Simulation summary

Calculations on F_O in forsterite (Mg2SiO4) (site 8d at 0.16 0.53 0.28) with hybrid DFT (HSE06) yield a charge-state transition level (+/-) referenced to the VBM of 5.38 eV and a charge-state transition level (+/-) under the CBM of 1.32 eV.
With hybrid DFT (HSE06), we obtain for In on W's site in 2H-WSe2 (space group P63/mmc) (remark: further charges may be stable) a charge-state transition level (0/-) referenced to the VBM of 0.66 eV and a charge-state transition level (0/-) under the CBM of 0.87 eV.
Calculations on the C_Si–C_Si center in β-Si3N4 with DFT (r2SCAN) yield a charge-state transition level (+/0) referenced to the VBM of 0.66 eV and a charge-state transition level (0/2-) referenced to the VBM of 2.62 eV.
Calculations on H_i in BiCuPtS3 (space group P2_12_12_1, no. 19) with hybrid DFT (HSE06) yield a charge-state transition level (+/-) referenced to the VBM of 1.12 eV and a charge-state transition level (+/-) under the CBM of 0.16 eV.